Simulation summary

compound; system; theory; remark; result
OH-terminated amorphous SiO2 (4.1 OH nm⁻²); "reaction [C2H3O2]* + Hf(MeCp)2Me2 → Me* + [C2H3O2]Hf(MeCp)2Me (Hf(MeCp)2Me2 = dimethylbis(methylcyclopentadienyl)hafnium) at a full inhibitor layer of acetic acid (bound by AcOH + OH* → C2H3O2* + H2O; 3.4 per nm²), 1.45 nm² supercell, gas pressure 10 Pa"; transition-state theory on ωB97M-V//r2SCAN+rVV10; "not checked against measurements; an unconfirmed saddle; one patch of a glass that a learned potential made; the separated products may be too high; the slab has a lower form; with estimated vibrations"; "common logarithm of the net per-site reaction rate in s⁻¹ at 150 °C, competition from other reactions ignored -8.5; common logarithm of the net per-site reaction rate in s⁻¹ at 250 °C, competition from other reactions ignored -7.3; common logarithm of the net per-site reaction rate in s⁻¹ at 350 °C, competition from other reactions ignored -6.5"
NH2/NH-terminated amorphous Si3N4 (4.3 NH2/nm², 4.3 NH/nm²); reaction N-H* + TiI4 → N-TiI3* + HI, 1.16 nm² supercell, gas pressure 10 Pa; transition-state theory on HSE06-D3(BJ)//r2SCAN+rVV10; "r2SCAN+rVV10 missed its lab check on sticking probabilities; its edge-sharing tetrahedra may be unusually reactive; one patch of a glass that a learned potential made; other bonds change too; the adsorbed by-product has given its proton to another atom; the slab has a lower form"; "common logarithm of the net per-site reaction rate in s⁻¹ at 150 °C, competition from other reactions ignored 4.0; common logarithm of the net per-site reaction rate in s⁻¹ at 250 °C, competition from other reactions ignored 4.0; common logarithm of the net per-site reaction rate in s⁻¹ at 350 °C, competition from other reactions ignored 4.0; common logarithm of the net per-site reaction rate in s⁻¹ at 450 °C, competition from other reactions ignored 3.9"
OH-terminated amorphous HfO2 (6.7 OH nm⁻²); "reaction O-H* + HfCp(NMe2)3 → O-Hf(C5H5)(NMe2)2* + HNMe2 (HfCp(NMe2)3 = (cyclopentadienyl)tris(dimethylamido)hafnium) at a full inhibitor layer of methanesulfonic acid (bound by MeSO3H + OH* → CH3SO3* + H2O; 4.2 per nm²), 1.19 nm² supercell, gas pressure 10 Pa"; transition-state theory on r2SCAN+rVV10; "not checked against measurements; a higher saddle may lie on the way; a product has no bond to the surface, and might desorb; a surface atom is drawn up, over an unknown barrier; an unconfirmed saddle; one patch of a glass that a learned potential made; with estimated vibrations"; "common logarithm of the net per-site reaction rate in s⁻¹ at 150 °C, competition from other reactions ignored -29.5; common logarithm of the net per-site reaction rate in s⁻¹ at 250 °C, competition from other reactions ignored -25.2; common logarithm of the net per-site reaction rate in s⁻¹ at 350 °C, competition from other reactions ignored -22.3"
clean (110) facet of W; "reaction BuSH → SBu* + H* (by S-H scission; BuSH = butanethiol), 1.13 nm² supercell, gas pressure 10 Pa"; transition-state theory on optB88-vdW//r2SCAN+rVV10; "r2SCAN+rVV10 missed its lab check on sticking probabilities; an upper limit; no saddle was found"; "common logarithm of the net per-site reaction rate in s⁻¹ at 150 °C, competition from other reactions ignored 4.4; common logarithm of the net per-site reaction rate in s⁻¹ at 250 °C, competition from other reactions ignored 4.4; common logarithm of the net per-site reaction rate in s⁻¹ at 350 °C, competition from other reactions ignored 4.3; common logarithm of the net per-site reaction rate in s⁻¹ at 450 °C, competition from other reactions ignored 4.3"
clean (0001) facet of Ru; "reaction RuO4 → RuO3* + O* at a full inhibitor layer of ethanethiol (bound by EtSH → C2H5S* + ½ H2; 6.3 per nm²), 1.57 nm² supercell, gas pressure 10 Pa"; transition-state theory on rev-vdW-DF2//r2SCAN+rVV10; "not checked against measurements; each molecule is taken to wait as the bound ion; from a constrained structure, not a true saddle; the adsorbed precursor is ionized, so this holds only at about one per cell; the inhibitors move aside, over an unknown barrier; the rate leaves out the wait in a deeper state, so may be far too fast; the top may be a constrained point on the way into the layer; with estimated vibrations"; "common logarithm of the net per-site reaction rate in s⁻¹ at 150 °C, competition from other reactions ignored -1.1; common logarithm of the net per-site reaction rate in s⁻¹ at 250 °C, competition from other reactions ignored -0.7; common logarithm of the net per-site reaction rate in s⁻¹ at 350 °C, competition from other reactions ignored -0.5"